Within MACE-MPA-0 (machine-learned potential), AsCrPd in Pnma is found to have a lowest optical phonon at the zone centre (negative if imaginary) of 37.25 cm⁻¹.
The (100) surface of CsCuF3 in P4/mbm (6.4 Å film) was studied in LDA, where its density of states within about 0.2 eV of the Fermi level equals 0.228 states/eV per atom and its largest spin moment on one atom equals 0.000 μB.
The point defect Fe_Pd in PdSrTe3Zr in P2_1/m (on 1 of 4 sublattice sites) was studied in PBEsol+SOC (remark: doubtful: the moment doesn't fit the electron count, so bands are partly filled on this k-mesh), where its net spin moment of the cell equals 2.216 μB, its largest spin moment on one atom equals 2.629 μB and its largest orbital moment on one atom, in size equals 0.133 μB.
Within rVV10, an ultrathin sheet of BrCr2ITe2 in Pmm2 (thickness of 2 layers) (remark: doubtful) is found to have a work function of 5.69 eV.
The (100) surface plane of Ba2S2Se2Ta in I4/mmm (7.2 Å thin film) was studied in HSEsol (remark: doubtful: it includes the strain energy of another functional's geometry), where its surface energy equals 0.62 J/m2.
The point defect Ga_Zn (site 1 of 2) in ordered Cd0.75Zn0.25S in P3m1 (on 1 of 6 sublattice sites) was studied in HSE06 (remark: doubtful: the k-mesh, or the interpolation on it, may be too coarse), where its theoretical widest gap near the Fermi level equals 1.294 eV.
Al2InP2Sb in Imm2 was studied in r2SCAN, where its hole mass (harmonic mean over directions) equals 0.327 m_e.
The (010) surface plane of Ag5Sn in Cmmm (6.0 Å thin film) was studied in r2SCAN, where its density of states within about 0.2 eV of the Fermi level equals 0.368 states/eV per atom.